First-principles data

With r²SCAN, we obtain for CeGe4Rh6 (space group P-6m2, No. 187) a shear modulus of 82 GPa and a Young's modulus of 214 GPa.

Calculations on In2Te6Zn3 (space group C2, No. 5) with r²SCAN+rVV10 yield a shear modulus of 20 GPa and a Young's modulus of 51 GPa.

With r²SCAN, we obtain for scandium monosilicide (space group Pnma, No. 62) a shear modulus of 80 GPa and a Young's modulus of 193 GPa.

With r²SCAN, we obtain for Ca3P4Zn2 (space group C2/m, No. 12) a shear modulus of 41 GPa and a Young's modulus of 102 GPa.

With r²SCAN, we obtain for Al2Si2Y (space group P-3m1, No. 164) a shear modulus of 46 GPa and a Young's modulus of 117 GPa.

With r²SCAN+rVV10, we obtain for AgCd8Te32Zn23 (space group P-42m, No. 111) a shear modulus of 18 GPa and a Young's modulus of 47 GPa.

With r²SCAN, we obtain for AlZn3Zr2 (space group R-3m, No. 166) a shear modulus of 75 GPa and a Young's modulus of 185 GPa.

Calculations on Mn2O6Pm (space group P-31m, No. 162) with r²SCAN yield a shear modulus of 56 GPa and a Young's modulus of 150 GPa.